First-principles data

Formula; Case; Functional; Si-F distance of the newly formed bond in the product [Å]; N-H distance of the newly formed bond in the product [Å]
hydroxylated (101) surface of α-cristobalite SiO₂ with 4.9 single silanol groups nm⁻²; "etch step (*NH)2(*O)SiF + HF(g) → (*NH)(*O)SiF2···*NH2 (HF adding across the Si-N back bond; NH in place of two of the site's O neighbours), 1.63 nm² cell"; r2SCAN+rVV10; 1.67; 1.02